Computed values

B2Ru2Y (I4/mmm) / PBEsol, Reuss's bound at 300 K / Reuss bulk modulus at 300 K by PBEsol 95.1 GPa
NiP2PdTb (I-4m2) / PBEsol, Reuss's bound at 300 K / Reuss bulk modulus at 300 K by PBEsol 146.6 GPa
As3Cs2Mo3 (P-6m2) / PBEsol, Reuss's bound at 300 K / Reuss bulk modulus at 300 K by PBEsol 30.8 GPa
Ge3La4 (I-43d) / PBEsol, Reuss's bound at 300 K / Reuss bulk modulus at 300 K by PBEsol 52.1 GPa
Au3Ge5Sr2 (Ibam) / PBEsol, Reuss's bound at 300 K / Reuss bulk modulus at 300 K by PBEsol 70.9 GPa
HgHo (Pm-3m) / PBEsol, Reuss's bound at 300 K / Reuss bulk modulus at 300 K by PBEsol 73 GPa
Al3Th (P63/mmc) / PBEsol, Reuss's bound at 300 K / Reuss bulk modulus at 300 K by PBEsol 87 GPa
NaCl-type holmium arsenide / PBEsol, Reuss's bound at 300 K / Reuss bulk modulus at 300 K by PBEsol 82.6 GPa